First-principles data

LDA predicts that MgTiN$_2$ (space group R$\bar{3}$m, No. 166) (remark: doubtful: it includes the strain energy of another functional's geometry) has a formation energy of -1.66 eV/atom.
GGA-PBEsol predicts that HfSn2SiO8 (space group Pmmn) has a volume of 11.1 Å³/atom.
r²SCAN gives Pd2Ni (space group P-3m1) a net magnetic moment of 0.55 μB/atom.
r²SCAN predicts that Ag$_4$WO$_5$ (space group I4/m, No. 87) has a lattice constant a of 8.507 Å, a lattice constant c of 3.819 Å, a density of 8.355 g/cm³, a mean distance to the nearest neighbour of 2.074 Å, a shortest distance from O to its first shell of neighbours of 1.910 Å and a longest distance from O to its first shell of neighbours of 1.930 Å.
rVV10 predicts that CuAgIrBr$_6$ (space group R3, No. 146) (biaxially strained by -1.2% in the (0001) plane) (remark: doubtful: the smearing may have much effect on the result) has a net magnetic moment of 0.10 μB/atom.
GGA-PBEsol gives FeCo2Ga (space group P4/mmm) a Young's modulus (Hill average) of 227.9 GPa, an elastic constant C11 of 353.5 GPa, an elastic constant C12 of 94.69 GPa, an elastic constant C13 of 186.6 GPa, an elastic constant C33 of 247.1 GPa and an elastic constant C44 of 148.9 GPa.
GGA-PBEsol gives InHOSe (space group P2$_1$/m, No. 11) a mean electron effective mass of 0.16 m_e.
LDA gives RhPt$_4$Ag$_3$ (space group P3m1, No. 156) (remark: doubtful: it includes the strain energy of another functional's geometry) a formation energy of 0.08 eV/atom.
rVV10 gives C$_2$HCl$_5$ (space group Pnma, No. 62) (uniaxial strain ε = +0.8% along [001]) a mean electron effective mass of 1.99 m_e.
LDA predicts that CsRb2ReO4 (space group P-421m) has a formation energy of -1.88 eV/atom.
PET-OMat-S (machine-learned potential) gives Pt$_2$ZnPb$_2$ (space group P$\bar{3}$m1, No. 164) (remark: without LO-TO splitting) a highest zone-center phonon frequency of 190 cm-1.
HSE gives InGaZnO$_4$ (space group R3m, No. 160) (biaxially strained by +1% in the (10$\bar{1}$0) plane) a computed band gap of 2.91 eV. In the lab, unstrained InGaZnO4 (R-3m) shows a band gap of 3.5 eV (single crystal).